First-principles data

According to r2SCAN meta-GGA, CuInZrS3 in P21/m has an electric field gradient Vzz at Cu of 1.76 ×10²¹ V/m², a quadrupole asymmetry parameter for copper of 0.11, an abs(CQ) for Cu of 9.37 MHz, a highest Cu NQR frequency of 4.70 MHz, an electric field gradient Vzz at In of 2.38 ×10²¹ V/m² and a quadrupole asymmetry parameter for indium of 0.63.